1. Mo3TiS2Te6 (P3m1, No. 156), at 1.5 GPa: HSE06 DOS within ~0.4 eV of EF 0.163 states/eV per atom